## decomposition of adsorbed Mo(NH)(PF3)4 to adsorbed Mo(NH)(PF3)3 and PF3 over the Mo/N-terminated (001) surface of β-Mo2N
harmonic transition-state theory on optB88-vdW//rev-vdW-DF2 results
remark: the same calculation in rev-vdW-DF2 missed its lab check on barriers; further bonds break past the saddle
lg(k_rev/s⁻¹) at 300 °C, site-normalised, unit coverages: 7.8

## the reaction SiH3Cl* → SiH2Cl* + H* on Si-terminated tetragonal MoSi2(112) precovered with 19.4 Mo per nm², 1.24 nm² cell
harmonic transition-state theory on RPBE//rev-vdW-DF2 results
remark: an adsorbed state may be short-lived; the path may rise further; only an estimate, as no saddle converged
lg(k_rev/s⁻¹) at 300 °C, site-normalised, unit coverages: -8.3

## CH3C(O)CC(CH3)O(ads) → CH3CCC(CH3)O(ads) + O(ads) on CoSi2(110) with mixed Co/Si termination
harmonic transition-state theory on rev-vdW-DF2 results
remark: this method missed its lab check on barriers
lg(k_rev/s⁻¹) at 300 °C, site-normalised, unit coverages: -1.1

## reaction Si3H8* → SiH3SiHSiH3* + H* on Si-terminated IrSi(011) (axes b < a < c) precovered with 2.5 CH2CHCH2 per nm², cell cross-section 1.57 nm^2
harmonic transition-state theory on r²SCAN+rVV10//rev-vdW-DF2 results
remark: the same calculation in rev-vdW-DF2 missed its lab check on clean surfaces' barriers; the layer rearranges into a higher form than its reference, and a lower one may exist; an adsorbate has partly split
lg(k_rev/s⁻¹) at 300 °C, site-normalised, unit coverages: -7.5

## SiH2Cl2* ⟶ SiH2Cl* + Cl* on a 9.1 nm⁻² Cl-precovered, Si-terminated NbSi2(10-12) surface, cell cross-section 1.53 nm^2
harmonic transition-state theory on optB88-vdW//rev-vdW-DF2 results
remark: the same calculation in rev-vdW-DF2 missed its lab check on clean surfaces' barriers; the surface itself rearranges; the layer rearranges into a higher form than its reference, and a lower one may exist; an adsorbed state may be short-lived; the layer has a lower arrangement that the search missed; counts from the reactant's rearranged layer; the top may be too high, as its layer is in a higher form than the reactant's; the search may have missed a lower arrangement of the layer; may include a further rebuilding of the surface; only an estimate, as no saddle converged
lg(k_rev/s⁻¹) at 300 °C, site-normalised, unit coverages: -4.3

## the reaction Hf(cyclo[C(CH2)CHCHCHCH])(MeCp)* → Hf(MeCp)* + cyclo[C(CH2)CHCHCHCH]* on Si-terminated HfSi(210) (axes b < c < a)
harmonic transition-state theory on RPBE//rev-vdW-DF2 results
lg(k_rev/s⁻¹) at 300 °C, site-normalised, unit coverages: 7.9

## elementary step HI_ad → H_ad + I_ad on the Rh(111) surface in the presence of 9.9 coadsorbed CO per nm², cell cross-section 1.01 nm^2
harmonic transition-state theory on RPBE//rev-vdW-DF2 results
lg(k_rev/s⁻¹) at 300 °C, site-normalised, unit coverages: -0.4

## SiH3N(C(CH3)(NCH(CH3)2))(CH(CH3)2)* → SiH2N(C(CH3)(NCH(CH3)2))(CH(CH3)2)* + H* on Cu(111)
harmonic transition-state theory on RPBE//rev-vdW-DF2 results
lg(k_rev/s⁻¹) at 300 °C, site-normalised, unit coverages: 5.7
log10 of the reaction probability per incident gas molecule at 300 °C: -17.8

## the reaction Si2H6* + I* → SiH3SiH2* + HI* on Si-terminated Mo3Si(110) precovered with 5.9 I per nm², 1.35 nm² cell
harmonic transition-state theory on optB88-vdW//rev-vdW-DF2 results
remark: the same calculation in rev-vdW-DF2 missed its lab check on clean surfaces' barriers; the barrier may be too high, as the path starts above the reactants' lowest state; the layer rearranges into a higher form than its reference, and a lower one may exist
lg(k_rev/s⁻¹) at 300 °C, site-normalised, unit coverages: 1.5

## the reaction NH* → H* + N* on Sc/Si-terminated ScSi(010) (axes c < a < b)
harmonic transition-state theory on r²SCAN+rVV10//rev-vdW-DF2 results
remark: the same calculation in rev-vdW-DF2 missed its lab check on barriers
lg(k_rev/s⁻¹) at 300 °C, site-normalised, unit coverages: 1.1

## reaction Ti(cyclo[CCHCHCHCH])(CH3)2(Cp)* → Ti(CH3)2(Cp)* + cyclo[CCHCHCHCH]* on Si/Ti-terminated Ti5Si3(0001)
harmonic transition-state theory on r²SCAN+rVV10//rev-vdW-DF2 results
remark: the same calculation in rev-vdW-DF2 missed its lab check on barriers; run without spin, with rev-vdW-DF2's change with spin added; the program warned about an electronic state
lg(k_rev/s⁻¹) at 300 °C, site-normalised, unit coverages: -16.3

## the reaction Si3H8* → SiH3SiH2SiH2* + H* on Si-terminated MnP-type RhSi(011) (axes b < a < c) precovered with 4.4 PF3 per nm², 1.58 nm² cell
harmonic transition-state theory on r²SCAN+rVV10//rev-vdW-DF2 results
remark: the same calculation in rev-vdW-DF2 missed its lab check on clean surfaces' barriers; the saddle has no imaginary mode on a rigid slab
lg(k_rev/s⁻¹) at 300 °C, site-normalised, unit coverages: 7.1